C dangling bond (three Si back bonds) near the interface of SiO2 with the polar faces of 4H-SiC, 0.8 Å into the 4H-SiC from interface 2, the C face, (000-1), of 4H-SiC against SiO2, total charge -1, reaction: C-H + H in a bond of the channel → bare C + H2
functional: HSE06
remark: one path at one site in one model; the bonds that change differ from those named; more than one step, with one saddle converged; only one step of a longer route, starting from an intermediate; the bond breaks after this top; this method missed its lab check
energy of the transition state relative to the neutral dangling bond alone, H2 in the gas and an electron at the conduction edge of 4H-SiC: 0.88 eV